Crystal & Space group & System & Theory & Direction-averaged lattice thermal conductivity κ$_{lat}$ at 400 K from the HSE06 phonon BTE [W/m·K] & Lattice contribution to the thermal conductivity at 400 K, minimized over direction (Boltzmann equation, HSE06 hybrid functional) [W/m·K] & κ$_L$,max/κ$_L$,min at 400 K (HSE06, BTE) & Mean relative phonon linewidth at 400 K (BTE, HSE06) [%] & Coherence (tunnelling) conductivity normalised to total κ$_L$ at 400 K (HSE06 + BTE) [%] \\
\hline
Ga$_2$ZnGeP$_4$ & I$\bar{4}$2m & temperature: 400 & Boltzmann equation in the hybrid HSE06 & 39.86 & 39.85 & 1.00 & 0.90 & 1.00 \\